Calculated properties

Mg2NiCu (#225), Au-on-Cu substitution (AuCu), 1/8 substitution / SCAN+rVV10 / DOS within ~0.4 eV of E_F 0.435 states/eV per atom
MgTiZn6 (P4/mmm), Ca substituting for Mg, 1 in 4 / DFT (PBEsol) / DOS within ~0.4 eV of E_F 0.587 states/eV per atom
Mn2Co2Ni2Au2N (Fmmm) / optB88-vdW (remark: doubtful: it includes the strain energy of another functional's geometry) / ΔH_f -0.06 eV/atom
TiSbTe (#12) / DFT-LDA (remark: doubtful: the average over energy may be far from the value at the Fermi level itself, and can even change the other way) / DOS within ~0.4 eV of E_F 0.306 states/eV per atom
Pd4As (P-421c) / DFT (PBEsol) / DOS within ~0.2 eV of E_F 0.579 states/eV per atom
Zr2S3 (#148), (11-20) surface, t_film = 12.3 Å / r2SCAN meta-GGA / average distance from each atom to its closest neighbor 2.523 Å / separation of the film's two opposite outermost atomic planes 12.26 Å / minimum interatomic distance 2.443 Å
MgPb4Se5 (#12) / r2SCAN meta-GGA / mean atomic volume 27.7 A^3/atom
InAl2P2As (#186), (10-10) surface, t_film = 6.9 Å / HSE06 hybrid DFT / surface energy 0.62 J m⁻²
Sc5Sb4S (I4/mmm) / PET-MAD-S 1.6 (machine-learned potential) / bulk modulus K 68 GPa
PdIn2 (#70), (010) surface, t_film = 9.8 Å / DFT (PBEsol) / workfunction 4.19 eV
SrCaMg5Ag (#6) / DFT (PBEsol) / DOS within ~0.4 eV of E_F 0.552 states/eV per atom
calcium orthostannate (#55), Sc-on-Sn substitution (ScSn), 1/4 substitution / r2SCAN meta-GGA / unit cell dimension a 5.750 Å / unit-cell edge length b 9.661 Å / c 3.276 Å / average bond length at the dopant site (6 nearest neighbors) 2.133 Å / ΔV_atom/V_atom -0.164 %
Rh5Pt2 (#139), (100) surface, t_film = 4.0 Å / r2SCAN+SOC / DOS within ~0.2 eV of E_F 1.894 states/eV per atom
ScAgSe2 (#160) / r2SCAN meta-GGA / unit cell dimension a 3.925 Å / c 21.40 Å
ordered CaIrGa0.5Al0.5 (#15), Au-on-Ir substitution (AuIr), 1/8 substitution / DFT (PBEsol) / DOS within ~0.4 eV of E_F 0.440 states/eV per atom
2H-tantalum diselenide (#194), Pb-on-Ta substitution (PbTa), 5.56% Pb-doped / r2SCAN+rVV10 (remark: doubtful: the cells may differ in a second way, such as a distortion that only some of them made, so their differences needn't come from the stated change) / DOS within ~0.4 eV of E_F 0.546 states/eV per atom
LaPdMnGe2 (I-4m2), (100) surface, 6.4 Å film / HSE06 hybrid DFT / workfunction 3.75 eV
CaLaPd5P2 (#123), Ba-on-Ca substitution (BaCa), 1/4 substitution / DFT (PBEsol) / DOS within ~0.4 eV of E_F 0.271 states/eV per atom
RhPS (#198) / DFT (PBEsol) / mean atomic volume 14.9 A^3/atom
K4InBr4Cl (#87) / DFT (PBEsol) / electron effective mass m* 0.68 m₀
ytterbium chromite (#62) / DFT (PBEsol) (remark: doubtful; 4f levels left out; 4f moments left out) / largest single-site spin moment (m_max) 2.731 Bohr magnetons; vs measured: ordered moment = 2.8 μB (for Cr, 4.2 K)
CsCl-type TiRu, In-on-Ti substitution (InTi), 1/16 substitution / GAM / DOS within ~0.4 eV of E_F 0.287 states/eV per atom
Ta4Mo, (001)-oriented film, ~8 Å slab cut parallel to {100} of the cubic parent structure, with Zr occupying the outermost Ta sites / LDA (VWN) (remark: doubtful: a missing or small moment may come from starting with too little spin, or none) / largest single-site spin moment (m_max) 0.000 Bohr magnetons
NiSeS, atomically thin sheet / r2SCAN meta-GGA / workfunction 4.99 eV
Ti2NbRh3 (#123) / DFT-LDA / DOS within ~0.2 eV of E_F 0.969 states/eV per atom
LaRh2P2 (#154), neutral interstitial H atom (H_i), 30-atom cell, chemical potentials of the pure elements / MACE-MPA-0 (machine-learned potential) / defect formation enthalpy ΔH_f 0.32 eV
AlSiP3 (Pnma), (100) surface, 11.7 Å film / MACE-MPA-0 (machine-learned potential) (remark: doubtful: the cells may differ in a second way, such as a distortion that only some of them made, so their differences needn't come from the stated change) / surface energy 0.55 J m⁻²
ordered Cd0.8Hg0.2Se0.2Te0.8 (#44), (100) surface, t_film = 9.1 Å / HSE06 hybrid DFT / E_vac − E_CBM 3.84 eV
VB (Pnma), neutral B vacancy, 32-atom cell, V-rich / HSE06 hybrid DFT (remark: doubtful: it includes the strain energy of another functional's geometry) / defect formation enthalpy ΔH_f 1.74 eV
Hf2BN (#63), (001) surface, t_film = 9.5 Å / DFT (PBEsol) / DOS within ~0.2 eV of E_F 0.431 states/eV per atom
Ta2Rh5Ni (#55), neutral missing Rh atom (VRh) (site 3 of 3), 32-atom host supercell / HSE06 hybrid DFT / DOS within ~0.4 eV of E_F 0.451 states/eV per atom
InSbTe3 (Pnma), sheet, 4 layers / rVV10 / orientationally averaged effective hole mass (harmonic average) 0.384 m₀